DFT results

| compound | system | method | remark | result |
|---|---|---|---|---|
| GaN with dual cation substitution by Mg (16.7%) and Sn (16.7%) in the layered-hexagonal (h-BN-type) phase, layers held planar | no applied stress, one SQS realization with cell contents Ga$_{32}$Mg$_8$Sn$_8$N$_{48}$ | r2SCAN+rVV10 | - | mean Bader charge of Ga 1.69 e; mean Bader charge of Mg 1.71 e; mean Bader charge of Sn 2.12 e; mean Bader charge of N -1.76 e |
| cubic rocksalt (B1) GaN with lithium and zirconium substituting 12.5% and 25% of the cations, respectively | no applied stress, one SQS realization with cell contents Ga$_{30}$Zr$_{12}$Li$_6$N$_{48}$ | r2SCAN+rVV10 | - | mean Bader charge of Ga 1.67 e; mean Bader charge of Li 0.89 e; mean Bader charge of Zr 2.39 e; mean Bader charge of N -1.75 e |
| ZB GaN containing 12.5% zinc and 4.17% tungsten (cation basis) | no applied stress, one SQS realization with cell contents Ga$_{40}$Zn$_6$W$_2$N$_{48}$ | r2SCAN+rVV10 | - | mean Bader charge of Ga 1.65 e; mean Bader charge of Zn 1.10 e; mean Bader charge of W 2.47 e; mean Bader charge of N -1.62 e |
| layered hexagonal (held flat) GaN with Sr on 4.17% of the cation sites and Sn on 4.17% of the cation sites | stress-free, one quasi-random Ga44Sr2Sn2N48 cell | r2SCAN+rVV10 | - | mean Bader charge of Ga 1.69 e; mean Bader charge of Sr 1.41 e; mean Bader charge of Sn 2.14 e; mean Bader charge of N -1.70 e |
| wurtzite GaN co-doped with Be (4.17% of cation sites) and Zr (4.17% of cation sites) | no applied stress, one SQS realization with cell contents Ga$_{44}$Be$_2$Zr$_2$N$_{48}$ | r2SCAN+rVV10 | - | mean Bader charge of Ga 1.66 e; mean Bader charge of Be 1.73 e; mean Bader charge of Zr 2.31 e; mean Bader charge of N -1.69 e |
| GaN with dual cation substitution by Mg (8.33%) and Ge (8.33%) in the layered-hexagonal (h-BN-type) phase, layers held planar | no applied stress, one SQS realization with cell contents Ga$_{40}$Mg$_4$Ge$_4$N$_{48}$ | r2SCAN+rVV10 | - | mean Bader charge of Ga 1.70 e; mean Bader charge of Mg 1.71 e; mean Bader charge of Ge 2.11 e; mean Bader charge of N -1.74 e |
| NaCl-type GaN with Cr substituting 8.33% of the cations | no applied stress, one SQS realization with cell contents Ga$_{44}$Cr$_4$N$_{48}$ | r2SCAN+rVV10 | an electronic state is unsure | mean Bader charge of Ga 1.76 e; mean Bader charge of Cr 1.63 e; mean Bader charge of N -1.75 e |
| cubic rocksalt (B1) GaN with magnesium and tin substituting 4.17% and 4.17% of the cations, respectively | no applied stress, one SQS realization with cell contents Ga$_{44}$Mg$_2$Sn$_2$N$_{48}$ | r2SCAN+rVV10 | - | mean Bader charge of Ga 1.76 e; mean Bader charge of Sn 2.26 e; mean Bader charge of Mg 1.72 e; mean Bader charge of N -1.77 e |
| antipolar o-ZrO$_2$ (Pbca) with 6.25% Ga cation substitution compensated by 1.56% vacancies on the O sublattice | lattice-matched to the polar phase's (111) plane under +1% biaxial strain, own minimum-energy orientation, cation disorder from a single Zr$_{30}$Ga$_2$O$_{63}$ SQS | r2SCAN+rVV10 | - | mean Bader charge of Ga 2.00 e; mean Bader charge of Zr 2.69 e; mean Bader charge of O -1.34 e |